Q: What does PBEsol on r2SCAN+rVV10 geometries give for a short-circuited SrVO3(001)/ZrO2(001)/SrVO3(001) capacitor with a polar Pca2_1 film and SrO-terminated electrodes (8 cation planes thick, cubic perovskite SrVO3 strained to fit the film, abrupt single-domain model, polarization counted from cubic fluorite) (remark: the same calculation in r2SCAN+rVV10 missed its lab check; the electrode is strained by up to 6.3%; sensitive to spin; includes any change in the interface's bonding)?
A: The Φn(P away from electrode) − Φn(P toward electrode) is -0.21 eV.

Task: estimate the LDA on r2SCAN+rVV10 geometries result for a short-circuited Ru(0001)/Hf0.5Zr0.5O2(111)/Ru(0001) capacitor with a polar Pca2_1 film (6 cation planes thick, ordered alloy, hcp Ru strained to fit the film, abrupt single-domain model, polarization counted from cubic fluorite, with 1/2 N added for each outermost cation at its top interface, at the bottom electrode) (remark: the same calculation in r2SCAN+rVV10 missed its lab check; includes any change in the interface's bonding).
Answer: Φn(P away from electrode) − Φn(P toward electrode) -0.14 eV

Task: estimate the spin-polarized r2SCAN+rVV10 on geometries relaxed without spin result for the Pd(001)/P4mm-BaTiO3(001)/Pd(001) junction in short circuit (17 cation planes thick, ending in TiO2, fcc Pd strained to fit the film, abrupt single-domain model) (remark: the same calculation in r2SCAN+rVV10 missed its lab check; carriers spilled into the film in r2SCAN+rVV10, so barriers and fields reflect a pinned band edge, not the interface; includes any change in the interface's bonding).
Answer: Φn(P away from electrode) − Φn(P toward electrode) 0.65 eV

Task: estimate the RPBE on r2SCAN+rVV10 geometries result for ferroelectric orthorhombic (Pca2_1) Hf0.5Zr0.5O2(111) sandwiched between short-circuited N-terminated VN(111) electrodes (6 cation planes thick, ordered alloy, rock-salt VN strained to fit the film, abrupt single-domain model, polarization counted from cubic fluorite) (remark: the same calculation in r2SCAN+rVV10 missed its lab check; the electrode is strained by up to 6.9%; an electrode reconstructed; includes any change in the interface's bonding).
Answer: Φn(P away from electrode) − Φn(P toward electrode) 0.12 eV

Task: estimate the spin-polarized r2SCAN+rVV10 on geometries relaxed without spin result for a ferroelectric o-phase (Pca21) ZrO2 (001) layer between two grounded V-terminated VN (111) contacts (8 cation planes thick, rock-salt VN strained to fit the film, abrupt single-domain model, polarization counted from cubic fluorite) (remark: the same calculation in r2SCAN+rVV10 missed its lab check; the electrode is strained by up to 5.0%; includes any change in the interface's bonding).
Answer: Φn(P away from electrode) − Φn(P toward electrode) -0.23 eV

Task: estimate the RPBE on r2SCAN+rVV10 geometries result for a shorted capacitor of wurtzite Al0.67Sc0.33N (0001) between Ti-ended TiN(111) electrodes (8 cation planes thick, ordered alloy with zigzag chains of the rarer cation, rock-salt TiN strained to fit the film, abrupt single-domain model) (remark: the same calculation in r2SCAN+rVV10 missed its lab check; the electrode is strained by up to 5.6%; includes any change in the interface's bonding).
Answer: Φn(P away from electrode) − Φn(P toward electrode) -0.98 eV

Q: What does TASK on r2SCAN+rVV10 geometries give for a shorted capacitor of polar (Pca21) Hf0.5Zr0.5O2 (001) on Ti-ended TiN(111) and under W(110) (8 cation planes thick, ordered alloy, rock-salt TiN and bcc W strained to fit the film, abrupt single-domain model, polarization counted from cubic fluorite, at the bottom electrode) (remark: the same calculation in r2SCAN+rVV10 missed its lab check; includes any change in the interface's bonding)?
A: The Φn(P away from electrode) − Φn(P toward electrode) is 0.75 eV.

Task: estimate the RPBE on r2SCAN+rVV10 geometries result for a shorted capacitor of polar (Pca21) Hf0.5Zr0.5O2 (001) between W(001) electrodes (8 cation planes thick, ordered alloy, bcc W strained to fit the film, abrupt single-domain model, polarization counted from cubic fluorite) (remark: the same calculation in r2SCAN+rVV10 missed its lab check; the electrode is strained by up to 5.2%; includes any change in the interface's bonding).
Answer: Φn(P away from electrode) − Φn(P toward electrode) -0.20 eV

Q: What does PBEsol on r2SCAN+rVV10 geometries give for a short-circuited Mo(110)/Hf0.5Zr0.5O2(001)/Mo(110) capacitor with a polar Pca2_1 film (8 cation planes thick, ordered alloy, bcc Mo strained to fit the film, abrupt single-domain model, polarization counted from cubic fluorite, with 1/2 N added for each outermost cation at its top interface, at the bottom electrode) (remark: the same calculation in r2SCAN+rVV10 missed its lab check; includes any change in the interface's bonding)?
A: The Φn(P away from electrode) − Φn(P toward electrode) is 0.12 eV.

Task: estimate the RPBE on r2SCAN+rVV10 geometries result for the Pt(001)/P4mm-PbTiO3(001)/Pt(001) junction in short circuit (16 cation planes thick, ending in TiO2 below and PbO above, fcc Pt strained to fit the film, abrupt single-domain model, at the top electrode) (remark: the same calculation in r2SCAN+rVV10 missed its lab check; a band edge is near the Fermi level in r2SCAN+rVV10, so carriers may spill into the film; includes any change in the interface's bonding).
Answer: Φn(P away from electrode) − Φn(P toward electrode) 0.25 eV

Q: What does LDA on r2SCAN+rVV10 geometries give for a short-circuited SrRuO3/PbTiO3/SrRuO3 (001) capacitor with a tetragonal P4mm film and SrO-terminated electrodes (17 cation planes thick, ending in TiO2, at -3% biaxial strain, cubic perovskite SrRuO3 strained to fit the film, abrupt single-domain model) (remark: the same calculation in r2SCAN+rVV10 missed its lab check; sensitive to spin; carriers spilled into the film in r2SCAN+rVV10, so barriers and fields reflect a pinned band edge, not the interface; includes any change in the interface's bonding)?
A: The Φn(P away from electrode) − Φn(P toward electrode) is 2.31 eV.

Q: What does spin-polarized r2SCAN+rVV10 on geometries relaxed without spin give for a shorted capacitor of tetragonal (P4mm) BaTiO3 (001) between SrO-ended SrVO3(001) electrodes (17 cation planes thick, ending in TiO2, cubic perovskite SrVO3 strained to fit the film, abrupt single-domain model) (remark: the same calculation in r2SCAN+rVV10 missed its lab check; sensitive to spin; carriers spilled into the film in r2SCAN+rVV10, so barriers and fields reflect a pinned band edge, not the interface; includes any change in the interface's bonding)?
A: The Φn(P away from electrode) − Φn(P toward electrode) is 0.89 eV.

Q: What does LDA on r2SCAN+rVV10 geometries give for a short-circuited metal-insulator-metal stack (metal: Pt(111), insulator: wurtzite Al0.67Sc0.33N(0001)) (8 cation planes thick, ordered alloy with zigzag chains of the rarer cation, fcc Pt strained to fit the film, single domain, with 1 N added for each outermost cation at its top interface, at the bottom electrode) (remark: the same calculation in r2SCAN+rVV10 missed its lab check; an interface reacted; includes any change in the interface's bonding)?
A: The Φn(P away from electrode) − Φn(P toward electrode) is -0.32 eV.

Q: What does LDA on r2SCAN+rVV10 geometries give for a shorted capacitor of tetragonal (P4mm) BaTiO3 (001) between Pt(001) electrodes (17 cation planes thick, ending in BaO, at -3% biaxial strain, fcc Pt strained to fit the film, single domain) (remark: the same calculation in r2SCAN+rVV10 missed its lab check; an interface reacted; includes any change in the interface's bonding)?
A: The Φn(P away from electrode) − Φn(P toward electrode) is -0.25 eV.

Q: What does RPBE on r2SCAN+rVV10 geometries give for a shorted capacitor of wurtzite Al0.67Sc0.33N (0001) between Al(111) electrodes (8 cation planes thick, ordered alloy with zigzag chains of the rarer cation, fcc Al strained to fit the film, abrupt single-domain model) (remark: the same calculation in r2SCAN+rVV10 missed its lab check; an electrode reconstructed; includes any change in the interface's bonding)?
A: The Φn(P away from electrode) − Φn(P toward electrode) is -0.14 eV.

Task: estimate the r2SCAN+rVV10 result for a shorted capacitor of wurtzite Ga0.67Sc0.33N (0001) between N-ended WN(0001) electrodes (8 cation planes thick, ordered alloy with zigzag chains of the rarer cation, NiAs-type WN strained to fit the film, abrupt single-domain model) (remark: this method missed its lab check; an electrode reconstructed; includes any change in the interface's bonding).
Answer: Φn(P away from electrode) − Φn(P toward electrode) 0.47 eV, thick-film-scaled change in the interfacial barrier EC − EF on ferroelectric switching (P away from minus toward the electrode) 0.49 eV and λ_eff of the electrode/film interface 0.019 Å